We ran MACE-MPA-0 (machine-learned potential) on Lu2ZnGe2 (No. 71) (cell parameters taken from Lu2ZnSi2) and found that its shear modulus (VRH average) is 64.09 GPa, its Young's modulus (Voigt–Reuss–Hill average) is 162.5 GPa, its Voigt-Reuss-Hill Poisson ratio ν_VRH is 0.268, its speed of sound (longitudinal, polycrystalline) is 4.539 km/s, its isotropic aggregate VS is 2.557 km/s and its θD from elastic constants is 317.4 K.
We ran PBEsol on TlCuSe (P63/mmc) and found that its shear modulus (VRH average) is 15.92 GPa, its Young's modulus (Voigt–Reuss–Hill average) is 43.13 GPa, its elastic constant C11 is 92.94 GPa, its elastic constant C12 is 68.17 GPa, its elastic constant C13 is 31.12 GPa and its elastic constant C33 is 48.72 GPa.
We ran MACE-MPA-0 (machine-learned potential) on Sn2TiGe3Se12 (P1) and found that its shear modulus (VRH average) is 7.94 GPa, its Young's modulus (Voigt–Reuss–Hill average) is 19.79 GPa, its Voigt-Reuss-Hill Poisson ratio ν_VRH is 0.245, its speed of sound (longitudinal, polycrystalline) is 2.324 km/s, its isotropic aggregate VS is 1.350 km/s and its θD from elastic constants is 142.4 K.
When In5NPSb3 (No. 8) is calculated with SevenNet-l3i5 (machine-learned potential), the shear modulus (VRH average) is 16.76 GPa, the Young's modulus (Voigt–Reuss–Hill average) is 44.27 GPa, the Voigt-Reuss-Hill Poisson ratio ν_VRH is 0.321, the speed of sound (longitudinal, polycrystalline) is 3.382 km/s, the isotropic aggregate VS is 1.736 km/s and the θD from elastic constants is 187.6 K.
When Cu3AuS2 (No. 155) is calculated with MACE-MPA-0 (machine-learned potential), the shear modulus (VRH average) is 4.43 GPa, the Young's modulus (Voigt–Reuss–Hill average) is 12.69 GPa, the elastic constant C11 is 54.43 GPa, the elastic constant C12 is 41.28 GPa, the elastic constant C13 is 21.79 GPa and the elastic constant C33 is 31.02 GPa.
When Fe5B2Pb (No. 140) is calculated with SevenNet-l3i5 (machine-learned potential), the shear modulus (VRH average) is 30.53 GPa, the Young's modulus (Voigt–Reuss–Hill average) is 82.17 GPa, the elastic constant C11 is 135.7 GPa, the elastic constant C12 is 48.65 GPa, the elastic constant C13 is 78.43 GPa and the elastic constant C33 is 118.0 GPa.
When Co13Fe3 (No. 38) is calculated with MEAM (force field), the shear modulus (VRH average) is 76.37 GPa, the Young's modulus (Voigt–Reuss–Hill average) is 203.4 GPa, the Voigt-Reuss-Hill Poisson ratio ν_VRH is 0.331, the speed of sound (longitudinal, polycrystalline) is 5.929 km/s, the isotropic aggregate VS is 2.977 km/s and the θD from elastic constants is 443.7 K.
When Co7Pd2 (P-31m) is calculated with PET-OMat-S (machine-learned potential), the shear modulus (VRH average) is 85.63 GPa, the Young's modulus (Voigt–Reuss–Hill average) is 218.5 GPa, the elastic constant C11 is 297.3 GPa, the elastic constant C12 is 108.3 GPa, the elastic constant C13 is 79.53 GPa and the elastic constant C33 is 331.9 GPa.
We ran PET-OMat-S (machine-learned potential) on Ru3Zn2Sn (No. 164) and found that its shear modulus (VRH average) is 66.75 GPa, its Young's modulus (Voigt–Reuss–Hill average) is 177.8 GPa, its elastic constant C11 is 293.8 GPa, its elastic constant C12 is 128.8 GPa, its elastic constant C13 is 108.8 GPa and its elastic constant C33 is 309.4 GPa.
We ran MACE-MPA-0 (machine-learned potential) on CsNaZn3O4 (No. 8) and found that its shear modulus (VRH average) is 32.25 GPa, its Young's modulus (Voigt–Reuss–Hill average) is 83.77 GPa, its Voigt-Reuss-Hill Poisson ratio ν_VRH is 0.299, its speed of sound (longitudinal, polycrystalline) is 4.688 km/s, its isotropic aggregate VS is 2.510 km/s and its θD from elastic constants is 338.4 K.
When ZrHfCu (P4/nmm) is calculated with SevenNet-l3i5 (machine-learned potential), the shear modulus (VRH average) is 34.59 GPa, the Young's modulus (Voigt–Reuss–Hill average) is 93.52 GPa, the elastic constant C11 is 151.0 GPa, the elastic constant C12 is 77.20 GPa, the elastic constant C13 is 90.24 GPa and the elastic constant C33 is 130.3 GPa.
We ran Stillinger-Weber (force field) on Cd2Hg2SSe2Te (No. 38) and found that its shear modulus (VRH average) is 23.21 GPa, its Young's modulus (Voigt–Reuss–Hill average) is 60.57 GPa, its Voigt-Reuss-Hill Poisson ratio ν_VRH is 0.305, its speed of sound (longitudinal, polycrystalline) is 3.469 km/s, its isotropic aggregate VS is 1.837 km/s and its θD from elastic constants is 200.2 K.